DFT results

crystal	system	theory	remark	result
O vacancy near the HfO₂/SiO₂/Si₀.₇₅Ge₀.₂₅(001) interface (Si₀.₇₅Ge₀.₂₅ strained to Si)	1.2 Å into the amorphous SiO2 from interface 1, the upper (001) face of Si0.75Ge0.25 against SiO2, total charge 0, reaction: Si-Si + H2 → Si-H + H-Si	DFT (r2SCAN)	one path at one site in one model; not checked against measurements	activation barrier in the forward direction 2.07 eV; E_a,rev 3.17 eV; energy of the final state relative to the initial state -1.09 eV
Si dangling bond (three O back bonds) near the SiO₂/Si(001) interface (model 3)	3.6 Å into the amorphous SiO2 from interface 2, total charge 0, reaction: Si• + H2O → Si-OH + H	LC-ωPBE	one path at one site in one model; the released atom ends up bonded, not free; not checked against measurements	activation barrier in the forward direction 1.02 eV
near-interface Ga dangling bond backed by three As, HfO₂ on GaAs(110)	1.0 Å into the GaAs from interface 2, the lower (110) face of GaAs against HfO2, total charge 0, reaction: Ga• + H2 → Ga-H + H	DFT (r2SCAN)	one path at one site in one model; the released atom ends up bonded, not free; not checked against measurements	activation barrier in the forward direction 0.53 eV; E_a,rev 0.58 eV; energy of the final state relative to the initial state -0.05 eV
trivalent carbon defect bonded to three silicon atoms near the interface of SiO₂ on the polar faces of 4H-SiC	0.8 Å into the 4H-SiC from interface 2, the C face, (000-1), of 4H-SiC against SiO2, total charge 0, reaction: C• + H2 → C-H + H	hybrid DFT (HSE06)	one path at one site in one model; this method missed its lab check	activation barrier in the forward direction 0.04 eV
a regular O atom near the interface of amorphous SiO2 on amorphous InGaZnO4	2.2 Å into the amorphous InGaZnO4 from interface 2, total charge +1, reaction: O-H → H on another O, sought towards the channel's middle	HISS	one path at one site in one model; not checked against measurements	activation barrier in the forward direction 0.75 eV
(001) silicon with a Si₄O₅N₂ overlayer	Si dangling bond (backed by three Si, a centre of the Pb family) near the interface, 0.9 Å into the Si from interface 1, total charge 0, reaction: Si• + H2 → Si-H + H	hybrid DFT (HSE06)	one path at one site in one model; the released atom ends up bonded, not free; the reactants have a lower arrangement; this method missed its lab check	activation barrier in the forward direction 0.23 eV; energy of the final state relative to the initial state -0.12 eV
SiO₂ on Si₀.₇₅Ge₀.₂₅(001) strained to the silicon lattice	Si dangling bond (backed by two Si and one Ge, a model of the Pb1 centre) near the interface, 1.0 Å into the Si0.75Ge0.25 from interface 1, total charge 0, reaction: Si• + HCl → Si-Cl + H	RPBE	one path at one site in one model; a route with other bond changes is lower; not checked against measurements	activation barrier in the forward direction 1.76 eV; E_a,rev 0.28 eV
host O atom near the interface of a-HfO₂ on a-InGa₃Zn₂O₈	2.5 Å into the amorphous InGa3Zn2O8 from interface 1, total charge +1, reaction: O-H → H on another O, sought towards the channel's middle	DFT (r2SCAN)	one path at one site in one model; not checked against measurements	activation barrier in the forward direction 0.36 eV; E_a,rev 1.39 eV; energy of the final state relative to the initial state -1.03 eV
Si2N• center near the Si₂N₂O/Si(001) interface	0.9 Å into the amorphous Si2N2O from interface 1, total charge 0, reaction: N-H → bare N + H in a nearby bond	DFT (r2SCAN)	one path at one site in one model; the bonds that change differ from those named; not checked against measurements	activation barrier in the forward direction 2.44 eV; E_a,rev 1.90 eV; energy of the final state relative to the initial state 0.55 eV
near-interface As dangling bond back-bonded to one Al, one Ga and one In in Al₂O₃/As-terminated In₀.₅Ga₀.₅As(001)	1.0 Å into the In0.5Ga0.5As from interface 2, the lower As-terminated (001) face of In0.5Ga0.5As against Al2O3, total charge 0, reaction: As• + NH3 → As-NH2 + H	hybrid DFT (HSE06)	one path at one site in one model; the dangling bond's spin starts on another atom; the bonds that change differ from those named; the released atom ends up bonded, not free; not checked against measurements	activation barrier in the forward direction 1.07 eV; E_a,rev 1.38 eV; energy of the final state relative to the initial state -0.31 eV
an N dangling bond (backed by two Si and one Ga) near the interface of Si3N4 on the polar faces of Al0.25Ga0.75N	1.4 Å into the amorphous Si3N4 from interface 1, the metal face, (0001), of Al0.25Ga0.75N against Si3N4, total charge +1, reaction: N-H + H on an anion → bare N + H2	hybrid DFT (HSE06)	one path at one site in one model; a lower spin state wasn't relaxed; not checked against measurements	activation barrier in the forward direction 5.21 eV; E_a,rev 0.22 eV; energy of the final state relative to the initial state 4.99 eV
near-interface Si dangling bond with three N back-bonds at Si₃N₄ on both polar faces of GaN	5.1 Å into the amorphous Si3N4 from interface 2, the N face, (000-1), of GaN against Si3N4, total charge 0, reaction: Si-H → bare Si + H on a nearby anion	HISS	one path at one site in one model; more than one step, with one saddle converged; not checked against measurements	activation barrier in the forward direction 2.32 eV; E_a,rev 0.73 eV
vacant O site near the boundary between non-crystalline HfO₂ and non-crystalline SiO₂	1.5 Å into the amorphous SiO2 from interface 1, total charge +1, reaction: H in the O vacancy → the vacancy + H on a nearby anion	HISS	one path at one site in one model; may include a change elsewhere in the stack; not checked against measurements	activation barrier in the forward direction 2.74 eV; E_a,rev 0.52 eV; energy of the final state relative to the initial state 2.22 eV
host O atom near the interface of a-Al₂O₃ on a-InGa₃Zn₂O₈	6.3 Å into the amorphous InGa3Zn2O8 from interface 1, total charge +1, reaction: O-H → H on another O, sought towards the channel's middle	HISS	one path at one site in one model; not checked against measurements	activation barrier in the forward direction 0.83 eV; E_a,rev 0.72 eV; energy of the final state relative to the initial state 0.11 eV
host O atom near the interface of a-Al₂O₃ on a-InGaZnO₄	3.9 Å into the amorphous InGaZnO4 from interface 2, total charge +1, reaction: O-H → H on another O, sought towards the channel's middle	HISS	one path at one site in one model; may include a change elsewhere in the stack; the reactants have a lower arrangement; not checked against measurements	activation barrier in the forward direction 0.25 eV
O vacancy near the interface of La-doped HfO2/SiO2 on Si(001)	4.8 Å into the amorphous HfO2 from interface 2, the first interface of SiO2 with HfO2, total charge +1, reaction: H in the O vacancy → the vacancy + H on a nearby anion	HISS	one path at one site in one model; not checked against measurements	activation barrier in the forward direction 3.03 eV
a regular Hf-O bond near the interface of amorphous HfO2 on amorphous In3GaZn2O8	1.7 Å into the amorphous HfO2 from interface 2, total charge 0, reaction: Hf-O + H2 → Hf-H + H-O	r2SCAN+rVV10	one path at one site in one model; not checked against measurements	activation barrier in the forward direction 1.13 eV; E_a,rev 0.48 eV; energy of the final state relative to the initial state 0.65 eV
a Ga dangling bond (backed by two As and one O) near the interface of Al2O3 on Ga-terminated GaAs(001)	0.5 Å into the GaAs from interface 2, the lower cation-terminated (001) face of GaAs against Al2O3, total charge 0, reaction: Ga• + HF → Ga-F + H	DFT (r2SCAN)	one path at one site in one model; the released atom ends up bonded, not free; not checked against measurements	activation barrier in the forward direction 0.11 eV